Crystal & Case & Functional & Interatomic distance d_C–W from the defect C, averaged over 3 adjacent W atoms [Å] & Total magnetic moment (spin contribution) [Bohr magnetons] \\
\hline
2H-tungsten disulphide & $\mathrm{C_{S}}$, C_3v-symmetric center with charge -2, 2H host at measured lattice parameters & r²SCAN & 2.028 & 0 \\